Simulation summary

Within DFT-HSE06, the (010) surface of TaMo (C2/m) (6.8 Å film) is found to have an electron work function of 4.81 eV. The (0001) surface of Ni3Au2In2 (R-3m) (6.7-Å-thick slab) was studied in HSEsol, where its electron work function equals 4.61 eV. The (100) surface of Cs2TcBr4I2 (I4/mmm) (11.7-Å-thick slab) was studied in DFT-HSE06, where its electron work function equals 5.76 eV. The (010) surface of CaAu3Sn3 (P21/m) (4.7-Å-thick slab) was studied in DFT-PBEsol (remark: doubtful), where its electron work function equals 3.34 eV. The (010) surface of Ru3GaAl2 (Cmmm) (12.6 Å film) was studied in DFT-PBEsol, where its electron work function equals 4.84 eV. The (110) surface of HfNbTi3C5 (I4mm) (8.8 Å film) was studied in HSE12s, where its electron work function equals 3.97 eV. Within DFT (LDA), a slab model of the (001) surface of YAl (t ≈ 11 Å, outermost Al atoms replaced with Ga) is found to have an electron work function of 3.59 eV. Within DFT-HSE06, the (10-10) surface of ScRhAs (P-62m) (5.7-Å-thick slab) is found to have an electron work function of 3.63 eV. A neutral Se vacancy (site 1 of 3) in a sheet of V2Se3 (30-atom cell) was studied in DFT-PBEsol, where its electron work function equals 5.04 eV. The (001) surface of TiNb2Mo6 (P-1) (15.1-Å-thick slab) was studied in DFT-HSE06, where its electron work function equals 3.95 eV. The (110) surface of La2IrPd (Fm-3m) (7.6-Å-thick slab) was studied in rev-vdW-DF2, where its electron work function equals 3.22 eV. Within DFT-r2SCAN, a slab model of the (110) surface of Mg4ZnGa (t ≈ 12 Å, outermost Ga atoms replaced with Si) (remark: doubtful) is found to have an electron work function of 3.88 eV. Within DFT-r2SCAN, the (110) surface of RuRhAl2 (Fm-3m) (4.2-Å-thick slab) is found to have an electron work function of 4.76 eV. The (11-20) surface of Sc2ZrN2 (R-3m) (8.0-Å-thick slab) was studied in r2SCAN+SOC, where its electron work function equals 3.08 eV. The (100) surface of Ni6SnTeSe (I4mm) (5.6-Å-thick slab) was studied in DFT (LDA) (remark: doubtful: the cells may differ in a second way, such as a distortion that only some of them made, so their differences needn't come from the stated change), where its electron work function equals 4.65 eV. Within mBEEF, the (001) surface of CoNi2Sn4 (C2/m) (15.0-Å-thick slab) is found to have an electron work function of 4.26 eV. Within DFT (LDA), a (100) film of SrIn2Bi (about 10 Å thick (on the ordered crystal's own axes)) is found to have an electron work function of 3.68 eV. The (110) surface of ScHfIrPd (F-43m) (9.2-Å-thick slab) was studied in r2SCAN+SOC, where its electron work function equals 3.92 eV. Within HSE03, the (11-20) surface of RuNiCu2 (R3m) (3.9-Å-thick slab) (remark: doubtful: the cells may be in different spin or electronic states, so their differences needn't come from the stated change) is found to have an electron work function of 4.13 eV. Within r2SCAN+SOC, the (100) surface of BaCaPt (P4/nmm) (11.8-Å-thick slab) is found to have an electron work function of 2.58 eV. Within DFT-PBEsol, the (001) surface of Sc6Ru5Sn (Immm) (13.5-Å-thick slab) is found to have an electron work function of 3.97 eV. Within DFT-PBEsol, the (010) surface of Sn5BiSe6 (C2/m) (18.6-Å-thick slab) is found to have an electron work function of 3.96 eV. The (10-10) surface of Mg3Y3CuSi2 (P-62m) (18.5-Å-thick slab) was studied in optB88-vdW, where its electron work function equals 3.17 eV. The (110) surface of YScAgZn (F-43m) (9.8-Å-thick slab) was studied in TASK, where its electron work function equals 3.16 eV.